hcp aluminium (space group P6$_3$/mmc), point defect Hg$_{Al}$, 1/48 substitution
functional: AM05
electronic density of states near the Fermi level (within about 0.4 eV): 0.429 states/eV per atom

RhPdZnAl (space group P4mm), (110) surface, film 8.5 angstroms in thickness
functional: HSE06 hybrid DFT
calculated band gap E$_g$: 0.00 eV

TaW$_4$Mo$_4$ (space group I4/mmm), (100) surface, film 4.7 angstroms in thickness
functional: r2SCAN+SOC
remark: doubtful: it includes the strain energy of another functional's geometry
surface energy per unit area: 4.04 J/m^2

Zn$_{15}$In (space group P-6m2), point defect Sn$_{Zn}$ (site 3 of 5), 1/45 substitution
functional: r2SCAN+SOC
electronic density of states near the Fermi level (within about 0.4 eV): 0.208 states/eV per atom

SnSi11 (space group Pm), neutral Si vacancy (site 8 of 11), 24-atom cell
functional: DFT (PBEsol)
calculated HOMO-LUMO gap: 0.000 eV

scheelite-type SrZnF$_4$, (001) surface, film 8.7 angstroms in thickness
functional: DFT-LDA
remark: doubtful: it includes the strain energy of another functional's geometry
surface energy per unit area: 0.72 J/m^2

CaZn$_2$Al$_2$ (space group I4/mmm), (100) surface, film 8.2 angstroms in thickness
functional: DFT-LDA
E$_{vac}$ − E$_F$: 4.09 eV

Pb3Se2Te (space group P-3m1), (10-10) surface, 11.4 Å film
functional: optB88-vdW
calculated band gap E$_g$: 0.86 eV

Ca$_2$Cu$_4$ZnGe$_3$ (space group P-4m2), neutral point defect C$_{i}$, 30-atom supercell
functional: r2SCAN meta-GGA
electronic density of states near the Fermi level (within about 0.4 eV): 0.349 states/eV per atom

Ti$_3$NiS$_6$ (space group R-3), point defect Pt$_{Ti}$ (site 2 of 2), x_Pt = 8.33%
functional: GFN1-xTB (tight binding)
electronic density of states near the Fermi level (within about 0.4 eV): 1.885 states/eV per atom

CeTi$_2$O$_6$ (space group P-31m), (11-20) surface, film 5.1 angstroms in thickness
functional: r2SCAN+rVV10
surface energy per unit area: 1.14 J/m^2

RhSi2 (space group Cmce), neutral Si interstitial, 48-atom cell
functional: r2SCAN meta-GGA
electronic density of states near the Fermi level (within about 0.4 eV): 0.250 states/eV per atom

Mo$_4$Te$_5$S$_3$ (space group Cm)
functional: SG4
remark: doubtful: it includes the strain energy of another functional's geometry
heat of formation: -0.52 eV atom⁻¹

Rb$_3$K$_3$Pd$_3$SiC$_5$ (space group P31m), two dopants in close proximity
functional: mBEEF
calculated largest eigenvalue gap in the neighborhood of the Fermi level: 1.305 eV
calculated HOMO-LUMO gap: 1.305 eV

Sc2TeS (space group R3m), neutral S vacancy, 28-atom cell
functional: r2SCAN meta-GGA
electronic density of states near the Fermi level (within about 0.4 eV): 0.463 states/eV per atom

Y$_3$Pd$_2$ (space group R-3)
functional: r2SCAN+SOC
electronic density of states near the Fermi level (within about 0.4 eV): 0.950 states/eV per atom